DFT results

- monoclinic BHg23Mg8PS31 (#8): HSEsol total magnetic moment per atom 0.00 μB/atom